Computed values

Calculations on orthorhombic perovskite RbNbO3 with r²SCAN yield a net spin moment of 0.00 Bohr magnetons per atom.
Calculations on Pb2Bi (Immm) with r²SCAN yield a net spin moment of 0.00 Bohr magnetons per atom.
With r²SCAN, we obtain for CsSiI3 (R3m) a net spin moment of 0.00 Bohr magnetons per atom.
With r²SCAN+rVV10, we obtain for zinc-blende InSb a net spin moment of 0.00 Bohr magnetons per atom.
Calculations on β-Ga2O3 with r²SCAN yield a net spin moment of 0.00 Bohr magnetons per atom.
Calculations on ordered Mg0.5Zn0.5O (P3m1) with r²SCAN yield a net spin moment of 0.00 Bohr magnetons per atom.